DFT results

Within mBJ, Cd2HgS2Se (Imm2) is found to have an average electron effective mass of 0.18 m0.

Within rMS-RPBEl, Mo3Te5Se (R3) is found to have an average electron effective mass of 1.77 m0.

Within DFT-r2SCAN, Li2BaGeO4 (I-42m) is found to have an average electron effective mass of 0.47 m0.

Within DFT-r2SCAN, AlGaP2Te6Se2 (P1) is found to have an average electron effective mass of 0.51 m0.